Simulation summary

formula & space group & case & functional & calculated smallest direct gap [eV] \\
\hline
C12H4F4Cl2O2 & P-1 & at 2 GPa & SOGGA & 1.091 \\